First-principles data

compound & symmetry & system & method & remark & equilibrium activation energy Q for diffusion via V vacancies in the V-rich limit, measured from its lowest-energy site [eV] & activation energy for N-vacancy-mediated diffusion at equilibrium under V-rich conditions, referenced to the most stable site [eV] & activation energy for V-vacancy-mediated diffusion at equilibrium under N-rich conditions, referenced to the most stable site [eV] & N-rich equilibrium activation enthalpy of diffusion via V_N, with its most stable site as the zero of energy [eV] \\
\hline
VN & P-6m2 & Sn impurity, chemical potentials bounded by the elemental phases or spontaneous vacancy formation, competing compounds not considered & r2SCAN & this method missed its lab check; this route is in doubt & 6.55 & 7.53 & 3.84 & 15.66 \\